Compound  Symmetry  System  Functional  Result
Mg6TcO8  Fm-3m  -  DFT (r2SCAN)  elastic shear modulus 104 GPa; Young's modulus 251 GPa
orthorhombic silver fluoride (AgF$_2$)  Cmce, #64  -  DFT (r2SCAN)  elastic shear modulus 20 GPa; Young's modulus 54 GPa
MoCoPd3P5  P21  -  r2SCAN+rVV10  average volume per atom 14.3 A^3/atom
monoclinic Tl$_4$O(CO$_3$)  Cm, #8  -  DFT (r2SCAN)  enthalpy of formation -0.99 eV per atom
tetragonal intermetallic LiTmTa$_5$  P4mm, #99  -  DFT (r2SCAN)  D$_{calc}$ 12.92 g/cc; decomposition energy ΔE$_d$ (compound minus competing phases) 140 meV atom⁻¹; N(E$_F$) 1.10 per eV per atom
orthorhombic NiAl$_3$O$_4$(OH)$_4$  Pmn2$_1$, #31  -  r2SCAN+U  elastic shear modulus 99 GPa; Young's modulus 242 GPa
CuCr4VOS7  R3m  -  DFT (r2SCAN)  highest magnetic moment on any atom 2.78 μ_B; saturation magnetisation μ_0M_s 0.67 T; FM stabilisation energy against the most favourable competing order 22 meV per magnetic atom
trigonal zinc titanium molybdenum nitride (Zn$_2$TiMoN$_4$)  P3m1, #156  -  DFT (r2SCAN)  enthalpy of formation -0.70 eV per atom
monoclinic LaSbTe$_3$  P2$_1$, #4  -  r2SCAN+rVV10  D$_{calc}$ 6.55 g/cc; decomposition energy ΔE$_d$ (compound minus competing phases) 37 meV atom⁻¹; crystal binding energy relative to isolated atoms 3.90 eV per atom; N(E$_F$) 0.16 per eV per atom
orthorhombic V$_2$CoRu$_3$GeAs  Pmm2, #25  double counting: fixed, bands: r2scan, kelvin: 600  r2SCAN+DMFT at 600 K with a fixed double counting  magnetic-ion character at the poorer band edge in DMFT, set to 0 if gapless or if a wide band determines the gap 0.00 %
monoclinic SbBSeS$_3$  P2$_1$/c, #14  -  r2SCAN+rVV10  D$_{calc}$ 3.34 g/cc; decomposition energy ΔE$_d$ (compound minus competing phases) 71 meV atom⁻¹; crystal binding energy relative to isolated atoms 3.79 eV per atom
TiGeO2  P2/m  -  r2SCAN+U  D$_{calc}$ 4.37 g/cc; decomposition energy ΔE$_d$ (compound minus competing phases) 209 meV atom⁻¹; N(E$_F$) 0.04 per eV per atom
cubic platinum carbide (PtC)  F$\bar{4}$3m, #216  -  r2SCAN+rVV10  average volume per atom 12.8 A^3/atom
trigonal zirconium carbide (Zr$_2$C)  P$\bar{3}$m1, #164  -  DFT (r2SCAN)  enthalpy of formation -0.70 eV per atom
cubic rhodium beryllium silicide (Rh$_{32}$Be$_{15}$Si$_{17}$)  Im$\bar{3}$m, #229  -  DFT (r2SCAN)  bulk modulus K 254 GPa
tetragonal intermetallic MnCoAl  P4$_2$/mnm, #136  -  DFT (r2SCAN)  average volume per atom 12.6 A^3/atom